Computed values

DFT (LDA) gives C49 titanium disilicide (+4.5% shear deformation between [100] and [010]) an average DOS within approximately ±0.2 eV of the Fermi level of 0.260 states/eV per atom, an E_strain of 10.84 meV per atom and a shearing stress (τ) of 5.635 GPa. r2SCAN+D3(BJ) predicts that hcp Zn (P63/mmc) has an average DOS within approximately ±0.2 eV of the Fermi level of 0.171 states/eV per atom and a mean Fermi speed of 15.14 10⁵ m/s. DFT-PBE gives AsMn2SbO6 (R3m) (-3% biaxial strain parallel to (0001)) an average DOS within approximately ±0.2 eV of the Fermi level of 0.136 states/eV per atom, a spin polarization ratio near the Fermi energy of 100 %, a maximum local spin moment of 3.722 μB and a direction-averaged in-plane stress σip (positive for tension) of -7.520 GPa. LAK gives ZrTi3Si4 (Pm) an average DOS within approximately ±0.2 eV of the Fermi level of 0.276 states/eV per atom. RPBE gives Ag3Co (P-6m2) an average DOS within approximately ±0.2 eV of the Fermi level of 0.706 states/eV per atom, a mean Fermi speed of 4.563 10⁵ m/s, a spin polarization ratio near the Fermi energy of -59.08 % and a maximum local spin moment of 1.871 μB. DFT-PBE predicts that CoCuSe2 (P3m1) (remark: not the ground state) has an average DOS within approximately ±0.2 eV of the Fermi level of 0.866 states/eV per atom, a mean Fermi speed of 3.401 10⁵ m/s, a spin polarization ratio near the Fermi energy of 13.42 % and a maximum local spin moment of 1.164 μB. DFT-r2SCAN gives Ga2Ba (P4/nmm) an average DOS within approximately ±0.2 eV of the Fermi level of 0.286 states/eV per atom, a Voigt–Reuss–Hill shear modulus of 19.60 GPa, a Hill-averaged Young's modulus of 47.73 GPa, an elastic stiffness constant C11 of 62.03 GPa, an elastic stiffness constant C12 of 14.19 GPa and an elastic stiffness constant C13 of 19.52 GPa. rev-vdW-DF2 gives ReWO6 (P4/mmm) (+1.2% shear deformation between [001] and [100]) an average DOS within approximately ±0.2 eV of the Fermi level of 0.163 states/eV per atom, an E_strain of 0.424 meV per atom and a shearing stress (τ) of 0.828 GPa. revTPSS predicts that HfAlC2 (P4/mmm) has an average DOS within approximately ±0.2 eV of the Fermi level of 0.584 states/eV per atom and a mean Fermi speed of 4.416 10⁵ m/s. DFT-PBE gives simple cubic elemental antimony (pressure: 8 GPa) (remark: doubtful) an average DOS within approximately ±0.2 eV of the Fermi level of 0.436 states/eV per atom. DFT-PBEsol predicts that Co2InCu (Cm) (on the lattice of Co2AgCu) has an average DOS within approximately ±0.2 eV of the Fermi level of 0.969 states/eV per atom, a mean Fermi speed of 2.420 10⁵ m/s, a spin polarization ratio near the Fermi energy of -57.06 % and a maximum local spin moment of 1.389 μB. DFT-PBE gives ordered Hf0.4Ti0.6N (I4/mmm) an average DOS within approximately ±0.2 eV of the Fermi level of 0.384 states/eV per atom. r2SCAN+rVV10 gives IrRu (P-6m2) an average DOS within approximately ±0.2 eV of the Fermi level of 0.848 states/eV per atom and a mean Fermi speed of 5.741 10⁵ m/s. optB86b-vdW predicts that MoScN3 (P4mm) (remark: doubtful) has an average DOS within approximately ±0.2 eV of the Fermi level of 0.051 states/eV per atom. DFT-PBE gives SnHfS4 (P-4m2) (remark: doubtful) an average DOS within approximately ±0.2 eV of the Fermi level of 0.097 states/eV per atom. DFT-r2SCAN predicts that VTiGe2Si2 (F222) has an average DOS within approximately ±0.2 eV of the Fermi level of 0.322 states/eV per atom. SCAN gives W2NbHfSi4 (Pmm2) an average DOS within approximately ±0.2 eV of the Fermi level of 0.392 states/eV per atom. DFT-PBE predicts that PtCu3 (Pm-3m) has an average DOS within approximately ±0.2 eV of the Fermi level of 0.444 states/eV per atom, a Voigt–Reuss–Hill shear modulus of 53.78 GPa, a Hill-averaged Young's modulus of 145.7 GPa, an elastic stiffness constant C11 of 209.0 GPa, an elastic stiffness constant C12 of 145.8 GPa and an elastic stiffness constant C44 of 76.80 GPa. DFT-PBEsol gives Mo2TiSi6 (C222) an average DOS within approximately ±0.2 eV of the Fermi level of 0.389 states/eV per atom. DFT-PBE predicts that ZnB2CSi (Pmn21) (pressure: 3 GPa) has an average DOS within approximately ±0.2 eV of the Fermi level of 0.120 states/eV per atom. WC gives PtPdSi (F-43m) an average DOS within approximately ±0.2 eV of the Fermi level of 0.475 states/eV per atom and a mean Fermi speed of 6.207 10⁵ m/s. DFT-PBEsol gives Pd2PtCoSi4 (Pm) (+2% strain applied along the [010] axis) an average DOS within approximately ±0.2 eV of the Fermi level of 0.281 states/eV per atom, an E_strain of 1.425 meV per atom and a uniaxial stress (tension positive) of 1.872 GPa. SCAN gives lanthanum disilicide (I4/mmm) an average DOS within approximately ±0.2 eV of the Fermi level of 0.381 states/eV per atom and a mean Fermi speed of 7.716 10⁵ m/s. DFT-PBE gives BaWSb2 (I4/mmm) (on the lattice of BaCrSb2) (remark: doubtful) an average DOS within approximately ±0.2 eV of the Fermi level of 0.435 states/eV per atom.